Simulation summary

Os on Hf's site in monoclinic HfO2 [P21/c] (charge 0, spin 1, about C1 symmetry, nucleus: O with 3 Hf at 2.07 to 2.13 Å, 2.71 Å from the atom with the most spin) was studied in r2SCAN on HSE06 geometries (remark: in a test radical the isotropic part was over 25% off the all-electron value), where its isotropic ¹⁷O hyperfine coupling a equals -14.0 MHz and its axial ¹⁷O hyperfine coupling b (A∥ = a + 2b) equals -3.85 MHz. Within r2SCAN on HSE06 geometries, Y on Zr's site next to a vacancy of O in monoclinic ZrO2 [P21/c] (charge 0, spin 1/2, on the O site with 3 Zr at a mean 2.09 Å, about C1 symmetry, nucleus: O with 3 Zr at 2.11 to 2.30 Å and 1 Y at 2.29 Å, 4.52 Å from the atom with the most spin) (remark: in a test radical the isotropic part was over 25% off the all-electron value) is found to have an isotropic ¹⁷O hyperfine coupling a of -7.26 MHz and an axial ¹⁷O hyperfine coupling b (A∥ = a + 2b) of -3.37 MHz. Os_Al in α-aluminum(III) oxide [R-3c] (charge -2, spin 1/2, about C1 symmetry, nucleus: O with 4 Al at 1.84 to 2.01 Å, 3.2 Å from the atom with the most spin) was studied in DD-PBE0 on HSE06 geometries (remark: this charge is never the stable one), where its isotropic ¹⁷O hyperfine coupling a equals -6.03 MHz, its axial ¹⁷O hyperfine coupling b (A∥ = a + 2b) equals -0.78 MHz, its quadrupole coupling eQVzz/h of ¹⁷O equals 2.05 MHz and its net spin on the atom (in its Voronoi cell) equals 0.006 electrons.